Computed values

According to r2SCAN+U, GaMo2O6 in Pc, no. 7 has a calculated least direct gap of 1.24 eV.
At the HSE06 level, ordered Sc0.25In0.75N in P6_3mc, no. 186 shows a calculated least direct gap of 2.21 eV.
At the HSEsol level, As3SbTh3 in P2_13, no. 198 shows a calculated least direct gap of 0.29 eV, a calculated band gap with spin-orbit coupling of 0.23 eV, a density of 9.70 g/cm³ and an energy above competing phases of 41 meV/atom.
At the HSE06 level, CsFe3O6Tl2 in P321, no. 150 shows a calculated least direct gap of 3.91 eV.
At the r2SCANh level, Be7H20Mg3 in P2_1, no. 4 shows a calculated least direct gap of 5.45 eV, a density of 1.03 g/cm³ and an energy above competing phases of 9 meV/atom.
At the HSE06 level, CuKS in I4/mmm, no. 139 shows a calculated least direct gap of 3.10 eV.
At the HSE06 level, Cs5Ge2S6Te in P-1, no. 2 shows a calculated least direct gap of 2.14 eV and a calculated band gap with spin-orbit coupling of 1.99 eV.
According to HSEsol, CsLi5Te3 in P4_2/mnm, no. 136 (spin-unpolarized) has a calculated least direct gap of 2.55 eV and a density of 3.78 g/cm³.
According to HSE06, La6Mg5Ti5O24 in P-1 has a calculated least direct gap of 4.10 eV.
According to HSE06, AlGaInMnO6 in P31m, no. 157 has a calculated least direct gap of 1.96 eV.
According to r2SCAN+U+rVV10, Bi2FeO5 in P1 has a calculated least direct gap of 0.40 eV.
According to r2SCAN, Gd2MgO4 in P6_3/mmc, no. 194 has a calculated least direct gap of 4.43 eV.
According to HSE06, tellurium diiodide in P4_2/mnm, no. 136 has a calculated least direct gap of 1.54 eV.
According to HSE06, B2FeNaO6 in C2/c, no. 15 has a calculated least direct gap of 1.92 eV.
According to HSE06, copper diphosphide in P2_1/c, no. 14 has a calculated least direct gap of 1.55 eV.
According to HSE06, BCCeCsO6 in P-1, no. 2 has a calculated least direct gap of 3.15 eV.